Calculated properties

Ca5 Cd1 O6 (C2/m, No. 12) / r2SCAN meta-GGA / theoretical density 4.15 g/cm^3 / energy above the convex hull of competing phases 0 meV/atom / cohesive energy (E_coh) 5.28 eV/atom
thulium vanadate (I41/amd, No. 141) / r2SCAN+U / theoretical density 6.14 g/cm^3 / energy above the convex hull of competing phases -149 meV/atom
Bi1 Fe1 O15 Pb4 Ti4 (Cmm2, No. 35) / r2SCAN+U / theoretical density 7.58 g/cm^3 / energy above the convex hull of competing phases 6 meV/atom
CaMg2NiGe3 (C2/m) / r2SCAN meta-GGA / theoretical density 4.60 g/cm^3 / energy above the convex hull of competing phases 77 meV/atom / cohesive energy (E_coh) 3.51 eV/atom / density of states at the Fermi level 0.28 per eV per atom
Hf3 Zn5 (Cmmm, No. 65) / r2SCAN+rVV10 / theoretical density 10.74 g/cm^3 / energy above the convex hull of competing phases 105 meV/atom / cohesive energy (E_coh) 3.74 eV/atom / density of states at the Fermi level 0.40 per eV per atom
half-Heusler FeTiTe / r2SCAN meta-GGA / theoretical density 7.71 g/cm^3 / energy above the convex hull of competing phases 153 meV/atom / cohesive energy (E_coh) 4.28 eV/atom
TmCrB4 (Pbam) / r2SCAN meta-GGA / theoretical density 7.66 g/cm^3 / energy above the convex hull of competing phases -131 meV/atom / density of states at the Fermi level 0.03 per eV per atom
BaRu2Ge2 (Fddd) / r2SCAN meta-GGA / theoretical density 7.45 g/cm^3 / energy above the convex hull of competing phases -125 meV/atom / cohesive energy (E_coh) 5.02 eV/atom / density of states at the Fermi level 0.27 per eV per atom
delafossite CuScO2 (R-3m) / r2SCAN meta-GGA / theoretical density 4.59 g/cm^3 / energy above the convex hull of competing phases 12 meV/atom / cohesive energy (E_coh) 5.99 eV/atom
Cu2WSe4 (I-42m) / r2SCAN+rVV10 / theoretical density 6.32 g/cm^3 / energy above the convex hull of competing phases 2 meV/atom / cohesive energy (E_coh) 4.28 eV/atom
Ag1 Cs2 Zn2 (R-3m, No. 166) / rev-vdW-DF2 / theoretical density 4.07 g/cm^3 / energy above the convex hull of competing phases 18 meV/atom / density of states at the Fermi level 0.60 per eV per atom
palmierite-type Ba3Nb2O8 / r2SCAN meta-GGA / theoretical density 5.32 g/cm^3 / energy above the convex hull of competing phases 24 meV/atom / cohesive energy (E_coh) 6.37 eV/atom